First-principles data

- bare W(110), reaction APTES → C9H22NO3Si* + H* (by C-H scission; APTES = (3-aminopropyl)triethoxysilane), 1.13 nm² cell: r2SCAN+rVV10 (remark: this method missed its lab check on barriers) E$_{TS}$ − E$_{IS}$, with the adsorbed state as initial state (IS) 0.35 eV, transition-state energy referenced to the reactants at infinite separation -2.54 eV
- gas-phase reaction MoCp(CO)2(NO) → MoCp(CO)(NO) + CO: ωB97M-V//PBE0-D3(BJ) (remark: this method missed its lab check; a ground state's spin is unsure) BDE at 298 K 199.1 kJ mol⁻¹, reaction free energy at 298 K and 1 bar 152 kJ mol⁻¹, reaction free energy at 500 K and 1 bar 119 kJ mol⁻¹, reaction free energy at 700 K and 1 bar 86 kJ mol⁻¹
- fragmentation of gaseous C$_{3}$F$_{6}$ into C$_{2}$F$_{3}$ and CF$_{3}$⁻ upon electron capture, parent molecule: hexafluoropropene: r2SCAN-D4//ωB97X-D3(BJ) (remark: not checked against measurements) thermochemical reaction threshold ΔE(0 K) 2.87 eV
- the gas-phase dissociative ionization e⁻ + ScCl2Br → ScCl2 + Br⁺ + 2 e⁻: ωB97M-V//ωB97X-D3(BJ) (remark: not checked against measurements; unsure, as CCSD(T) disagrees) thermochemical reaction threshold ΔE(0 K) 16.05 eV
- molybdenum (Mo) in Im$\bar{3}$m, free-standing (110) nanofilm (thickness 1.12 nm), thickness: 5 atomic layers, top-side adsorbate: ordered H at 7.1 atoms/nm², temperature: 300 K, transport direction: [1$\bar{1}$$\bar{1}$], partitioning: atomic-sphere projection: r2SCAN ballistic conductance fraction on the H adatoms 0.2 %, G$_{layer}$/G$_{total}$ (ballistic, layer 1 from the top) 27.5 %, G$_{layer}$/G$_{total}$ (ballistic, layer 2 from the top) 14.3 %, G$_{layer}$/G$_{total}$ (ballistic, layer 3 from the top) 15.9 %, G$_{layer}$/G$_{total}$ (ballistic, layer 4 from the top) 13.9 %, G$_{layer}$/G$_{total}$ (ballistic, layer 5 from the top) 28.3 %
- Pt5 Si1 Tl1 in P4/mmm, r2SCAN lattice parameters and atomic positions: HSE06 + Boltzmann transport with a constant mean free path (remark: not checked against measurements) relative resistivity change in a transverse magnetic field (orbital effect, averaged over three axes, B times mean free path of 100 T nm) 1.4 %, relative resistivity change in a transverse magnetic field (orbital effect, averaged over three axes, B times mean free path of 1000 T nm) 37 %, orbital Δρ$_{∥}$/ρ$_{0}$ averaged over three axes at Bℓ = 100 T·nm 0.43 %, orbital Δρ$_{∥}$/ρ$_{0}$ averaged over three axes at Bℓ = 1000 T·nm 11 %
- bare, unpassivated (100) TiN, surface Ti atom (bonded to 5 N, and to O of the adsorbate; 0.1 Å below the adsorbate-free surface's top heavy atom; one of 2 alike) beside intact adsorbed tBuCOOH, adsorbed at a surface density of 0.86 × 10¹⁴ per cm²: RPBE ΔSCF on r2SCAN+rVV10 geometries (remark: its lab check passed, but had no case like this; its calibration, in a metal, may not carry over; at best metastable, as a reacted form is lower) binding energy of the Ti 2p3/2 photoemission line (zero at the Fermi level, calibrated using one measured line) 454.82 eV
- the gas-phase reaction ZnH(NEtMe) → Zn + HNEtMe: ωB97M(2)//PBE0-D3(BJ) (remark: not checked against measurements) enthalpy of activation at 298 K (one step) 259.5 kJ mol⁻¹
- gaseous Ga(py)Cl2H, from the crystal with space group P-1, 4 formula units per primitive cell: rev-vdW-DF2 permanent dipole moment 8.50 D, mean distance between bonded gallium and chlorine atoms 2.190 Å, mean distance between bonded gallium and nitrogen atoms 2.083 Å
- low-density amorphous structure of InGaZnO$_{4}$ at 4.75 grams per cubic centimetre, In atom (bonded to 6 O; 2.65 Å from the defect) at interstitial H (charge +1; as a hydroxyl; nearest metals Zn at 2.6 Å, In at 2.6 Å, In at 2.7 Å, Ga at 3.3 Å and Ga at 3.6 Å): LAK on r2SCAN geometries (remark: such values missed their lab check, which had only other elements; a learned potential made the glass; includes a lasting rearrangement of the glass) quadrupole coupling constant C_Q of ¹¹⁵In -147 MHz
- the gas-phase dissociative electron attachment e⁻ + OMCTS → C7H21O4Si4 (SMILES C[Si]1O[Si](C)(C)O[Si](C)(C)O[Si](C)(C)O1) + CH3⁻, parent molecule: octamethylcyclotetrasiloxane: PBE0-D3(BJ)//ωB97X-D3(BJ) (remark: not checked against measurements) thermochemical reaction threshold ΔE(0 K) 4.04 eV
- Ti-site Mo in amorphous Ti$_{42}$C$_{17}$N$_{41}$, unweighted average over sites: RPBE on r2SCAN geometries (remark: not checked against measurements; a learned potential made the glass) substitutional defect formation energy (bulk Mo and bulk Ti reservoirs) 2.12 eV
- amorphous In-Ga-Zn oxide (In:Ga:Zn = 2:1:2), O atom (neighbours Ga at 1.95 Å (which has 4 O), Zn at 2.09 Å (4 O), In at 2.13 Å (5 O), In at 2.28 Å (6 O); 2.47 Å from the defect) at an O vacancy (charge +2; the missing O was bonded to 3 In; nearest metals In at 2.2 Å, In at 2.9 Å, In at 3.0 Å, Zn at 3.1 Å and Ga at 3.6 Å): r2SCAN with half a core hole (remark: such values missed their lab check; a learned potential made the glass) E$_{onset}$(with defect) − E$_{onset}$(without defect) for the same atom's O K-edge absorption -0.26 eV, shift of the intensity-weighted mean energy of the O K-edge absorption vs. the same atom with the defect absent -0.18 eV
- CH$_{3}$N(CH$_{2}$)CH$_{3}$* → N(CH$_{3}$)$_{2}$* + CH$_{2}$* on Al-terminated Al$_{3}$Ta(110): rev-vdW-DF2 (remark: this method missed its lab check) activation barrier relative to the adsorbed reactant 1.60 eV
- Al3 Ru2 in I4/mmm, one N atom captured by the Ru monovacancy, nearest neighbors of N: 5 Al: r2SCAN N LVM energy (lowest of 3 modes, fixed host) 67 meV, N vibrational energy ħω (middle of three modes, frozen host lattice) 67 meV, highest vibrational mode energy ħω of N (host atoms fixed) 72 meV
- a-InGaZnO (In:Ga:Zn = 1:3:2), O atom (bonded to 2 Ga and 1 Zn; 2.58 Å from the defect) at an O vacancy holding one H (charge -1; as H on metal; the missing O was bonded to 2 In, 1 Ga and 1 Zn; nearest metals Ga at 1.8 Å, In at 1.9 Å, Zn at 2.6 Å, In at 3.0 Å and Ga at 3.6 Å): LAK on r2SCAN geometries (remark: such values missed their lab check; a learned potential made the glass; it may ionize in a larger cell; metals trap two of the electrons, and in HSE06 such forms are almost never as stable as charge +1) ¹⁷O quadrupole coupling constant (C_Q) 4.22 MHz